Simulation summary

When BaPbGe2 (space group C2/m) is calculated with LDA (remark: doubtful: it includes the strain energy of another functional's geometry), the formation energy referenced to the R-3m phases of BaPb3 and BaGe3 is 56.71 meV per atom.